First-principles data

HSE06 gives CoCs3Cl5 (I4/mcm) a lattice constant a of 9.383 Å and a lattice constant c of 14.73 Å. When it is measured, a = 9.219, c = 14.554 Å (tetragonal). HSE06 gives a Sb dopant on a Ge site in K3H2GeNO3 (P-1) (1/4 substitution) a lattice constant a of 6.426 Å, a lattice constant b of 6.763 Å, a lattice constant c of 7.393 Å, a mean distance from the doped site to its 4 nearest neighbours of 2.021 Å and a change in volume per atom of 2.975 %. r2SCAN+SOC gives a neutral F vacancy (site 2 of 2) in AuBa2Te2F2 (P-4m2) (simulation box of 28 atoms) a density of states within about 0.4 eV of the Fermi level of 0.387 states/eV per atom. MS1 gives Mo10WTi3Ta2 (Pmmm) a calculated band gap of 0.00 eV. PBEsol predicts that neutral Ti on the Al site in AlTiLaGe2 (I-4m2) (simulation box of 25 atoms) has a density of states within about 0.4 eV of the Fermi level of 0.765 states/eV per atom. PBEsol predicts that a W dopant on an Y site (site 2 of 2) in hexagonal InYO3 (P63cm) (1/6 substitution) has a lattice constant a of 6.180 Å, a lattice constant c of 12.47 Å, a mean distance from the doped site to its 7 nearest neighbours of 2.231 Å and a change in volume per atom of -0.879 %. PET-OMat-S (machine-learned potential) gives Pb4BaSe5 (Immm) a lowest optical phonon at the zone centre (negative if imaginary) of -27.12 cm⁻¹. PBEsol gives the (110) surface of RuCo2Ni2Al5 (P4mm) (6.2 Å film) (remark: doubtful: the cells may be in different spin or electronic states, so their differences needn't come from the stated change) a net moment of 0.01 μB per atom. SG4 predicts that La4GeTe3 (Cmmm) has a density of states within about 0.4 eV of the Fermi level of 0.475 states/eV per atom. r2SCAN+rVV10 predicts that the Sn2RhNiLa(100) surface (P4/nmm) (thickness t = 4.4 Å) has a calculated band gap of 0.00 eV. PBEsol gives W6Ta (I4/mmm) a density of states within about 0.2 eV of the Fermi level of 0.349 states/eV per atom, a shear modulus (Hill average) of 143.1 GPa, a Young's modulus (Hill average) of 371.3 GPa, an elastic constant C11 of 519.3 GPa, an elastic constant C12 of 196.0 GPa and an elastic constant C13 of 201.0 GPa. PBEsol gives RbO8 (C2/m) a lowest optical phonon at the zone centre (negative if imaginary) of -65.43 cm⁻¹.